At the PBEsol level, the (101) facet of tetragonal Ir4Rh3 (I4/mmm) (8.0-Å-thick slab) shows a work function φ of 4.98 eV. At the HSE06 level, the (010) facet of monoclinic Sc6Se5Zn (C2/m) (17.2-Å-thick slab) shows a work function φ of 2.83 eV. According to BLYP, the (100) facet of orthorhombic AgBaSi (Immm) (4.5-Å-thick slab) has a work function φ of 2.29 eV. According to PBEsol, the (010) facet of monoclinic AgO2Pt (C2/m) (7.7-Å-thick slab) has a work function φ of 5.29 eV. At the PBEsol level, the (11-20) surface of PtNi2Si3 (R3m) (7.4 Å film) (remark: doubtful: the cells may differ in a second way, such as a distortion that only some of them made, so their differences needn't come from the stated change) shows a work function φ of 4.88 eV. According to vdW-DF3-opt1, the (010) facet of orthorhombic C2HfTa2 (Immm) (6.5-Å-thick slab) has a work function φ of 3.94 eV. According to r²SCAN, a slab model of the (10-11) surface of CCr2Rh2 (thickness: approx. 9 Å, indexing: ordered cell) (remark: doubtful) has a work function φ of 4.53 eV. At the r²SCAN level, the (010) facet of monoclinic GeS5Sc6 (C2/m) (16.5-Å-thick slab) shows a work function φ of 2.87 eV. According to LDA, the (0001) surface of HfPd3 (R-3m) (11.5 Å film) has a work function φ of 5.25 eV. According to LDA, the (110) facet of tetragonal InRu4Sc5 (P4/mmm) (9.1-Å-thick slab) has a work function φ of 3.85 eV. According to r²SCAN, the (10-10) surface of Pd6Ge2As (P-62m) (17.8 Å film) has a work function φ of 4.68 eV. According to PBEsol, a slab model of the (10-10) surface of CuMg5 (thickness ≈ 9 Å, indexed as {11-20} in the underlying hexagonal cell, Ag substituted for the outermost Mg) has a work function φ of 4.30 eV. At the PBEsol level, the (110) facet of tetragonal AgAu3Sc2 (P4mm) (9.9-Å-thick slab) shows a work function φ of 4.23 eV. At the PBEsol level, a (010) film of Al2Cu (about 8 Å thick ({110} on the underlying cubic axes), with Co for the outermost Cu) shows a work function φ of 4.29 eV. According to r2SCAN+rVV10, the (100) facet of tetragonal AlMg2Rh2 (P4/mbm) (9.4-Å-thick slab) has a work function φ of 3.76 eV. According to r²SCAN, the (11-20) facet of hexagonal Ga2PdPtZr2 (P-6m2) (11.2-Å-thick slab) has a work function φ of 4.55 eV.